compound & space group & system & method & result \\
\hline
LiMgO$_4$V & Cmcm, no. 63 & neutral interstitial Mg ($\mathrm{Mg_{i}}$), 28-atom simulation cell, with respect to the elemental phases & DFT-PBE & defect formation energy 0.69 eV \\
GeC5Si2 & Cm & - & DFT-r2SCAN & shortest distance between two atoms 1.577 Å \\